{"compound": "monoclinic IrSbAs", "space_group": "P2_1/c, monoclinic", "system": "(001) surface plane, 11.7 Å film", "method": "PBEsol", "specific surface energy [J m⁻²]": 1.3}
{"compound": "tetragonal zirconium monosulfide", "space_group": "P4/nmm, tetragonal", "system": "(100) surface plane, 5.4 Å film", "method": "r2SCAN", "remark": "doubtful: the cell's symmetry or starting geometry may have kept it from a lower structure", "specific surface energy [J m⁻²]": 1.4}